Calculated properties

| crystal | symmetry | case | functional | surface energy [J/m2] |
|---|---|---|---|---|
| AgRuTi4 | P4/mmm | (110) surface, 8.5-Å-thick slab | PET-OMAD-S (machine-learned potential) | 1.98 |
| Mo3Ta2 | R-3m | (0001) surface, 4.6-Å-thick slab | EAM (force field) | 2.68 |
| Cd2S3Se2Zn3 | Imm2 | (100) surface, 4.0-Å-thick slab | HSE06 | 0.30 |
| Au2Ga4Sc3 | C2/m | (001) surface, 7.3-Å-thick slab | PBEsol | 1.21 |